Computed values

r2SCAN run on Al1 Au6 Zr1 (P4/mmm, No. 123) finished: compression modulus = 147 GPa
SevenNet-l3i5 (machine-learned potential) run on As1 Bi1 Cu1 Rb5 (R3m, No. 160) finished: compression modulus = 14 GPa
HSE06 run on SrGeF6 (R-3m) finished: compression modulus = 61 GPa
PBEsol run on Ag2 S1 Te1 (Cmc2_1, No. 36) finished: compression modulus = 57 GPa